Pd2Pt (space group No. 164), +2% biaxial strain in the (0001) plane
functional: r2SCAN meta-GGA
(0001) out-of-plane strain: -2.045 %

Mo2TiSi2C5 (space group No. 160), +1% biaxial strain in the (0001) plane
functional: r2SCAN meta-GGA
(0001) out-of-plane strain: -0.669 %

GaS (space group R3m), +3% biaxial strain in the (0001) plane
functional: r²SCAN+D3(BJ)
(0001) out-of-plane strain: -1.875 %

AlGaP2 (space group No. 160), +1.5% biaxial strain in the (0001) plane
functional: r2SCAN meta-GGA
(0001) out-of-plane strain: -0.671 %

TiSTe (space group No. 164), -1.5% biaxial strain in the (0001) plane
functional: r²SCAN+rVV10
(0001) out-of-plane strain: 0.853 %

Al2NP (space group No. 156), -1% biaxial strain in the (0001) plane
functional: r2SCAN meta-GGA
(0001) out-of-plane strain: 0.597 %

NbLaCa2O6 (space group No. 146), -2% biaxial strain in the (0001) plane
functional: r2SCAN meta-GGA
(0001) out-of-plane strain: 2.165 %

AlCdAsSe (space group No. 160), -3% biaxial strain in the (0001) plane
functional: r2SCAN meta-GGA
(0001) out-of-plane strain: 1.901 %

InGa5As3Sb3 (space group P3m1), +1.6% biaxial strain in the (0001) plane
functional: r2SCAN meta-GGA
(0001) out-of-plane strain: -0.805 %

BiNa2KBr6 (space group No. 146), +0.8% biaxial strain in the (0001) plane
functional: HSE06 hybrid DFT
(0001) out-of-plane strain: -0.837 %

MgSe2 (space group No. 166), +3.6% biaxial strain in the (0001) plane
functional: HSE06 hybrid DFT
(0001) out-of-plane strain: -1.388 %

wurtzite SiGe (space group P63mc), +2.4% biaxial strain in the (0001) plane
functional: r2SCAN meta-GGA
(0001) out-of-plane strain: -0.521 %

CaB2HfO6 (space group No. 167), -3.6% biaxial strain in the (0001) plane
functional: r2SCAN meta-GGA
(0001) out-of-plane strain: 3.820 %

Si3Ge7 (space group No. 160), -1% biaxial strain in the (0001) plane
functional: r2SCAN meta-GGA
(0001) out-of-plane strain: 0.356 %

Ge2SeTe (space group No. 160), +3% biaxial strain in the (0001) plane
functional: rev-vdW-DF2
(0001) out-of-plane strain: -2.780 %

4H-Ag, +2% biaxial strain in the (0001) plane
functional: r2SCAN meta-GGA
(0001) out-of-plane strain: -1.522 %